Computed values

1. WSiO5 [C2/c]: r²SCAN+rVV10 bulk modulus 88 GPa
2. LiNbO3-type zinc metastannate, (01-12) surface: r2SCAN meta-GGA (remark: may be polar) surface energy 1.59 J/m²
3. Cd2B2O5 (cadmium pyroborate) [P-1], (10-2) surface: r2SCAN meta-GGA surface energy 0.46 J/m²
4. AlP [P4/nmm]: r²SCAN+rVV10 magnetic moment 0.00 μB per atom
5. K3Al2H6F3 [P6_3/m]: r²SCAN+rVV10 bulk modulus 8 GPa
6. Mg2Al2S5 [P-3m1], (0001) surface: r2SCAN meta-GGA surface energy 0.03 J/m²
7. Rb3Mg2ICl6 [I4/mmm]: r²SCAN+rVV10 magnetic moment 0.00 μB per atom
8. Sr11CaGdBi11Cu12S36 [Pm], (011) surface: r2SCAN meta-GGA surface energy 0.40 J/m²
9. Th3CN2 [P-3m1]: r2SCAN meta-GGA volume 18.0 Å³ per atom
10. Sr2MnTiO6 [P6_3/mmc]: r2SCAN meta-GGA magnetic moment 0.00 μB per atom
11. Zr5Cd2PbB8 [P3m1]: r2SCAN meta-GGA magnetic moment 0.00 μB per atom
12. La3AlN [P6_3/mmc], (11-22) surface: r2SCAN meta-GGA surface energy 0.96 J/m²
13. Sc2CoGe6 [Amm2]: r2SCAN meta-GGA magnetic moment 0.00 μB per atom
14. Y2Se3 (yttrium(III) selenide) [C2/m]: G0W0 from r²SCAN (with r²SCAN's spin-orbit coupling added) calculated least direct gap by G0W0 with spin-orbit coupling 3.02 eV, calculated excess of the least direct gap over the band gap by G0W0 with spin-orbit coupling 0.57 eV
15. Rb2TlBO3 [P213]: r2SCAN meta-GGA magnetic moment 0.00 μB per atom
16. CsPt2Se3 [R-3m], (0001) surface: r2SCAN meta-GGA surface energy 0.11 J/m²